First-principles data

Q: What does r²SCAN+rVV10 give for antipolar orthorhombic (Pbca) ZrO2 with Zn on 3.12% of the cation sites and compensating vacancies on 1.56% of the O sites (clamped to the polar phase's (001) plane at -2% biaxial strain, in its own lowest orientation, one quasi-random Zr31ZnO63 cell)?
A: The average Bader charge of Zn is 1.37 e, the average Bader charge of Zr is 2.69 e and the average Bader charge of O is -1.34 e.